Computed values

At the PBEsol (partly with r2SCAN force constants) + T-matrix and Boltzmann transport level, an oxygen interstitial defect in wurtzite aluminium nitride (charge state -2, free-carrier scattering neglected, directionally averaged) (remark: the same calculation in r2SCAN missed its lab check on dopants that give free carriers; the defect's scattering is probably a little low) shows a phonon thermal conductivity at 300 K and a defect density of 1 × 10¹⁷ cm⁻³ of 311 W/(m K), a lattice thermal conductivity at 300 K for a defect concentration of 1 × 10¹⁸ cm⁻³ of 298 W/(m K), a lattice thermal conductivity κ_l (300 K, 1e19 defects/cm³) of 230 W/(m K), a κ_ph (T = 300 K, N_def = 1 × 10²⁰ cm⁻³) of 101 W/(m K) and a lattice thermal conductivity at 300 K for a defect concentration of 1 × 10²¹ cm⁻³ of 28.9 W/(m K). At the PBEsol (partly with r2SCAN force constants) + T-matrix and Boltzmann transport level, nickel on the magnesium site in magnesium monoxide (MgO) [Fm-3m] (neutral charge state, spin moment 2 μ_B, defect density 1×10²⁰ cm⁻³) (remark: the same calculation in r2SCAN missed its lab check; leaves out scattering by the defect's spin or reorientation) shows a κ_L (300 K, defect mass perturbation only) of 46.8 W/(m K) and a LTC at 300 K with the defect modelled solely by changes in interatomic force constants of 52.7 W/(m K). At the PBEsol (partly with r2SCAN force constants) + T-matrix and Boltzmann transport level, germanium on the beryllium site in wurtzite beryllium monoxide (charge state +2, free-carrier scattering neglected, directionally averaged) (remark: the same calculation in r2SCAN missed its lab check on dopants that give free carriers; the defect's scattering is probably a little low) shows a phonon thermal conductivity at 300 K and a defect density of 1 × 10¹⁷ cm⁻³ of 370 W/(m K), a lattice thermal conductivity at 300 K for a defect concentration of 1 × 10¹⁸ cm⁻³ of 363 W/(m K), a lattice thermal conductivity κ_l (300 K, 1e19 defects/cm³) of 312 W/(m K), a κ_ph (T = 300 K, N_def = 1 × 10²⁰ cm⁻³) of 158 W/(m K) and a lattice thermal conductivity at 300 K for a defect concentration of 1 × 10²¹ cm⁻³ of 43.3 W/(m K). According to PBEsol (partly with r2SCAN force constants) + T-matrix and Boltzmann transport, a vacancy on O's site in bixbyite In2O3 [Ia-3] (neutral) (remark: the same calculation in r2SCAN missed its lab check; a lower structure may have been missed; this charge state may not be the stable one) has a phonon thermal conductivity at 300 K and a defect density of 1 × 10¹⁷ cm⁻³ of 12.8 W/(m K), a lattice thermal conductivity at 300 K for a defect concentration of 1 × 10¹⁸ cm⁻³ of 12.7 W/(m K), a lattice thermal conductivity κ_l (300 K, 1e19 defects/cm³) of 12.0 W/(m K), a κ_ph (T = 300 K, N_def = 1 × 10²⁰ cm⁻³) of 8.94 W/(m K) and a lattice thermal conductivity at 300 K for a defect concentration of 1 × 10²¹ cm⁻³ of 4.79 W/(m K). According to PBEsol (partly with r2SCAN force constants) + T-matrix and Boltzmann transport, calcium on the tin site in rutile tin(IV) oxide (charge state -2, free-carrier scattering neglected, defect concentration 1 × 10²⁰ cm⁻³, directionally averaged) (remark: the same calculation in r2SCAN missed its lab check on dopants that give free carriers) has a κ_L (300 K, defect mass perturbation only) of 34.0 W/(m K). According to HSE06 (partly with r2SCAN force constants) + T-matrix and Boltzmann transport, boron on the gallium site in β-gallia [C2/m] (boron relaxed away from the tetrahedral gallium site, charge-neutral, mean over crystal directions) (remark: the same calculation in r2SCAN missed its lab check) has a phonon thermal conductivity at 300 K and a defect density of 1 × 10¹⁷ cm⁻³ of 16.2 W/(m K), a lattice thermal conductivity at 300 K for a defect concentration of 1 × 10¹⁸ cm⁻³ of 16.2 W/(m K), a lattice thermal conductivity κ_l (300 K, 1e19 defects/cm³) of 16.0 W/(m K), a κ_ph (T = 300 K, N_def = 1 × 10²⁰ cm⁻³) of 14.1 W/(m K) and a lattice thermal conductivity at 300 K for a defect concentration of 1 × 10²¹ cm⁻³ of 8.54 W/(m K). According to HSE06 (partly with r2SCAN force constants) + T-matrix and Boltzmann transport, a hydrogen interstitial defect in 4H-carborundum (4H structure, charge state -1, orientationally averaged, electron-phonon scattering not included) (remark: the same calculation in r2SCAN missed its lab check on dopants that give free carriers; the defect's scattering is probably a little low) has a phonon thermal conductivity at 300 K and a defect density of 1 × 10¹⁷ cm⁻³ of 471 W/(m K), a lattice thermal conductivity at 300 K for a defect concentration of 1 × 10¹⁸ cm⁻³ of 466 W/(m K), a lattice thermal conductivity κ_l (300 K, 1e19 defects/cm³) of 425 W/(m K), a κ_ph (T = 300 K, N_def = 1 × 10²⁰ cm⁻³) of 290 W/(m K) and a lattice thermal conductivity at 300 K for a defect concentration of 1 × 10²¹ cm⁻³ of 140 W/(m K). At the PBEsol (partly with r2SCAN force constants) + T-matrix and Boltzmann transport level, F on As's site in zinc-blende AlAs [F-43m] (neutral, F relaxed off the site, like an interstitial beside a vacancy, 1e20 defects/cm³) (remark: the same calculation in r2SCAN missed its lab check) shows a κ_L (300 K, defect mass perturbation only) of 48.7 W/(m K) and a LTC at 300 K with the defect modelled solely by changes in interatomic force constants of 22.1 W/(m K). At the HSE06 (partly with r2SCAN force constants) + T-matrix and Boltzmann transport level, nitrogen on the oxygen site in α-aluminium oxide [R-3c] (neutral defect, S = 1/2, concentration 1 × 10²⁰ cm⁻³, directionally averaged) (remark: the same calculation in r2SCAN missed its lab check; leaves out scattering by the defect's spin or reorientation) shows a phonon thermal conductivity at 300 K with mean free paths limited to 20 nm by boundary scattering of 12.5 W/(m K), a phonon thermal conductivity at 300 K with mean free paths limited to 100 nm by boundary scattering of 21.0 W/(m K) and a phonon thermal conductivity at 300 K with mean free paths limited to 1000 nm by boundary scattering of 30.9 W/(m K). According to r2SCAN + T-matrix and Boltzmann transport, palladium on the germanium site in zinc-blende Ge0.5Si0.5 (modeled as ordered, uncharged defect) (remark: this method missed its lab check; rough, as its electronic state depends on the k-points; the real, disordered material conducts heat much less well; rough, as an atom is too loosely held to be harmonic) has a phonon thermal conductivity at 300 K and a defect density of 1 × 10¹⁷ cm⁻³ of 124 W/(m K), a lattice thermal conductivity at 300 K for a defect concentration of 1 × 10¹⁸ cm⁻³ of 109 W/(m K), a lattice thermal conductivity κ_l (300 K, 1e19 defects/cm³) of 66.8 W/(m K) and a κ_ph (T = 300 K, N_def = 1 × 10²⁰ cm⁻³) of 21.5 W/(m K). According to PBEsol (partly with r2SCAN force constants) + T-matrix and Boltzmann transport, oxygen vacancies in IGZO (ZnInGaO4) [R3m] (ordered cell, site: O, coordination: 3 Ga + 1 Zn, charge: 0, defect conc.: 1E+20 cm-3, directional avg.) (remark: the same calculation in r2SCAN missed its lab check; the real, disordered material conducts heat much less well; a lower structure may have been missed; this charge state may not be the stable one) has a phonon thermal conductivity at 300 K with mean free paths limited to 20 nm by boundary scattering of 4.77 W/(m K), a phonon thermal conductivity at 300 K with mean free paths limited to 100 nm by boundary scattering of 8.10 W/(m K) and a phonon thermal conductivity at 300 K with mean free paths limited to 1000 nm by boundary scattering of 13.7 W/(m K). According to HSE06 (partly with r2SCAN force constants) + T-matrix and Boltzmann transport, vanadium on the hafnium site in monoclinic hafnium dioxide (charge state +1, free-carrier scattering neglected, directionally averaged) (remark: the same calculation in r2SCAN missed its lab check on dopants that give free carriers; the defect's scattering is probably a little low; the host's anharmonic force constants fit less well than usual) has a phonon thermal conductivity at 300 K and a defect density of 1 × 10¹⁷ cm⁻³ of 13.0 W/(m K), a lattice thermal conductivity at 300 K for a defect concentration of 1 × 10¹⁸ cm⁻³ of 13.0 W/(m K), a lattice thermal conductivity κ_l (300 K, 1e19 defects/cm³) of 12.5 W/(m K), a κ_ph (T = 300 K, N_def = 1 × 10²⁰ cm⁻³) of 9.65 W/(m K) and a lattice thermal conductivity at 300 K for a defect concentration of 1 × 10²¹ cm⁻³ of 4.70 W/(m K). According to HSE06 (partly with r2SCAN force constants) + T-matrix and Boltzmann transport, boron vacancies in cubic boron monoarsenide [F-43m] (q = -3, without phonon-carrier scattering) (remark: the same calculation in r2SCAN missed its lab check on dopants that give free carriers; from a small supercell, whose images affect the defect strongly; a lower structure may have been missed; this charge state may not be the stable one) has a phonon thermal conductivity at 300 K and a defect density of 1 × 10¹⁷ cm⁻³ of 1560 W/(m K), a lattice thermal conductivity at 300 K for a defect concentration of 1 × 10¹⁸ cm⁻³ of 1180 W/(m K), a lattice thermal conductivity κ_l (300 K, 1e19 defects/cm³) of 424 W/(m K), a κ_ph (T = 300 K, N_def = 1 × 10²⁰ cm⁻³) of 120 W/(m K) and a lattice thermal conductivity at 300 K for a defect concentration of 1 × 10²¹ cm⁻³ of 43.4 W/(m K). According to PBEsol (partly with r2SCAN force constants) + T-matrix and Boltzmann transport, arsenic on the phosphorus site in zinc-blende boron monophosphide [F-43m] (charge state q = 0) (remark: the same calculation in r2SCAN missed its lab check) has a phonon thermal conductivity at 300 K and a defect density of 1 × 10¹⁷ cm⁻³ of 493 W/(m K), a lattice thermal conductivity at 300 K for a defect concentration of 1 × 10¹⁸ cm⁻³ of 472 W/(m K), a lattice thermal conductivity κ_l (300 K, 1e19 defects/cm³) of 375 W/(m K), a κ_ph (T = 300 K, N_def = 1 × 10²⁰ cm⁻³) of 205 W/(m K) and a lattice thermal conductivity at 300 K for a defect concentration of 1 × 10²¹ cm⁻³ of 77.7 W/(m K). At the HSE06 (partly with r2SCAN force constants) + T-matrix and Boltzmann transport level, phosphorus vacancies in 3C-gallium monophosphide (defects of charge +3 at 1 × 10²⁰ cm⁻³, no scattering by free electrons or holes) (remark: the same calculation in r2SCAN missed its lab check on dopants that give free carriers; the defect's scattering is probably a little low; a lower structure may have been missed; this charge state may not be the stable one) shows a phonon thermal conductivity at 300 K with mean free paths limited to 20 nm by boundary scattering of 5.54 W/(m K), a phonon thermal conductivity at 300 K with mean free paths limited to 100 nm by boundary scattering of 10.1 W/(m K) and a phonon thermal conductivity at 300 K with mean free paths limited to 1000 nm by boundary scattering of 16.4 W/(m K). According to r2SCAN + T-matrix and Boltzmann transport, manganese on the indium site in zinc-blende indium monophosphide (1 × 10^20 defects per cm^3, each with charge -1 and 5 unpaired electrons, no phonon scattering by free carriers) (remark: this method missed its lab check on dopants that give free carriers; the defect's scattering is probably a little low; leaves out scattering by the defect's spin or reorientation; the change in the bonds probably reaches beyond the atoms calculated) has a phonon thermal conductivity at 300 K with mean free paths limited to 20 nm by boundary scattering of 4.11 W/(m K), a phonon thermal conductivity at 300 K with mean free paths limited to 100 nm by boundary scattering of 9.83 W/(m K) and a phonon thermal conductivity at 300 K with mean free paths limited to 1000 nm by boundary scattering of 21.9 W/(m K). At the HSE06 (partly with r2SCAN force constants) + T-matrix and Boltzmann transport level, La on Si's site in beta-Si3N4 [P63/m] (charge -1, La relaxed off the site, like an interstitial beside a vacancy, no free-carrier scattering, 1e20 defects/cm³, averaged over directions) (remark: the same calculation in r2SCAN missed its lab check on dopants that give free carriers; the defect's scattering is probably a little low; this method makes the pure crystal's conductivity far too high) shows a phonon thermal conductivity at 300 K with mean free paths limited to 20 nm by boundary scattering of 15.0 W/(m K), a phonon thermal conductivity at 300 K with mean free paths limited to 100 nm by boundary scattering of 25.2 W/(m K) and a phonon thermal conductivity at 300 K with mean free paths limited to 1000 nm by boundary scattering of 36.5 W/(m K). At the r2SCAN + T-matrix and Boltzmann transport level, Zn on Ga's site in zinc-blende GaSb [F-43m] (charge -1, no free-carrier scattering, 1e20 defects/cm³) (remark: this method missed its lab check on dopants that give free carriers; the defect's scattering is probably a little low) shows a phonon thermal conductivity at 300 K with mean free paths limited to 20 nm by boundary scattering of 4.36 W/(m K), a phonon thermal conductivity at 300 K with mean free paths limited to 100 nm by boundary scattering of 10.2 W/(m K) and a phonon thermal conductivity at 300 K with mean free paths limited to 1000 nm by boundary scattering of 21.3 W/(m K). According to r2SCAN + T-matrix and Boltzmann transport, nitrogen vacancies in c-boron nitride (q = +3, without phonon-carrier scattering) (remark: this method missed its lab check on dopants that give free carriers; the defect's scattering is probably a little low; a lower structure may have been missed; this charge state may not be the stable one) has a phonon thermal conductivity at 300 K and a defect density of 1 × 10¹⁷ cm⁻³ of 812 W/(m K), a lattice thermal conductivity at 300 K for a defect concentration of 1 × 10¹⁸ cm⁻³ of 794 W/(m K), a lattice thermal conductivity κ_l (300 K, 1e19 defects/cm³) of 663 W/(m K), a κ_ph (T = 300 K, N_def = 1 × 10²⁰ cm⁻³) of 333 W/(m K) and a lattice thermal conductivity at 300 K for a defect concentration of 1 × 10²¹ cm⁻³ of 116 W/(m K).